Computed values

zinc-blende ZnS(110) with H₂S at 1:1 to the top-layer Zn, one third of it dissociated into SH and H, etch step *Zn + *SH + HF(g) + H2O(g) → *Zn-F + H2O(g) + H2S(g) (HF turning SH into H2S, with H2O as the proton's relay), simulation cell with a 1.22 nm² cross-section parallel to the surface; r2SCAN+rVV10 (remark: the reference surface relaxed to a lower form); difference in zero-point energy between the transition state and the adsorbed state (TS minus adsorbed): -0.11 eV; zero-point vibrational energy correction to the TS energy, with separated reactants as the zero of energy: 0.06 eV; zero-point correction to the joint adsorption energy of both molecules before they react: 0.16 eV